Computed values

pseudomorphic Mg film on the bare cubic TaN(100) surface
functional: r2SCAN+rVV10
remark: this method missed its lab check on wetting; includes a change of the substrate itself; a soft, vacancy-free slab, unlike the real crystal
energy per atom to add monolayer 3 from the unstrained bulk metal: 0.04 eV